Simulation summary

β-Al1.5In0.25Ga0.25O3/β-AlGaO3 heterostructure, strained to β-Ga2O3 (001)
functional: a dielectric-dependent hybrid + spin-orbit coupling
remark: this method failed a lab check: barrier for holes
valence band offset (first layer relative to the second layer): -0.174 eV

In3Mg5 [No. 69]
functional: r2SCAN meta-GGA
formation energy from the elements: -0.12 eV per atom

Im-3m Ra(110) on Pm-3m BaSnO3(110)
functional: r2SCAN+rVV10 with HSE06 band edges
remark: this method failed a lab check: a barrier's change between two metals on one substrate
ΦBn: -0.842 eV
ΦBp: 3.43 eV

orthorhombic LaAsTe(001)/cubic ZnS(110) junction
functional: r2SCAN+rVV10 with HSE06 band edges
valence band offset (film relative to the substrate): 1.98 eV
conduction band offset (film relative to the substrate): -0.973 eV

Pm-3m NbO(100) on Im-3m W(100)
functional: r2SCAN+rVV10
W_sep: 4.90 J m⁻²
shortest interfacial contact distance: 2.23 Å
Φ(film) − Φ(substrate): -0.956 eV

P21/m Bi2In4S9(001) on R-3m KLaO2(10-14)
functional: r2SCAN+rVV10 with HSE06 band edges
valence band offset (film relative to the substrate): 0.456 eV
conduction band offset (film relative to the substrate): -2.37 eV

1L-GeS/RuO2(110) interface
functional: r2SCAN+rVV10 with HSE06 band edges
remark: the sheet didn't stay whole; this method failed a lab check: a barrier's change between two contacts, against spectra
ΦBn: 1.54 eV
ΦBp: 0.858 eV

cubic BaS(100) on a hexagonal WS2(0001) substrate
functional: r2SCAN+rVV10
W_sep: 0.359 J m⁻²
shortest interfacial contact distance: 3.37 Å
interface dipole: -0.381 eV

W(110) on LaScO3(100) (orthorhombic perovskite structure)
functional: r2SCAN+rVV10 with HSE06 band edges
ΦBn: 1.58 eV

cubic Mo3Ge(111) on a cubic AcH2(111) substrate
functional: r2SCAN+rVV10
W_sep: 2.87 J m⁻²
shortest interfacial contact distance: 1.87 Å
Φ(film) − Φ(substrate): 1.75 eV

tetragonal Nd2O2Te(101) on a cubic GaAs(111)A substrate, coincidence cell 3
functional: r2SCAN+rVV10
W_sep: 0.966 J m⁻²
shortest interfacial contact distance: 2.00 Å
interface dipole: -2.17 eV

NaF(110) covered by Sb(0001)
functional: r2SCAN+rVV10
remark: this method failed a lab check: a work of adhesion's change between two substrates
W_sep: 0.230 J m⁻²
work of adhesion (capped at twice the metal surface energy): 0.230 J m⁻²
Young–Dupré contact angle: 104 °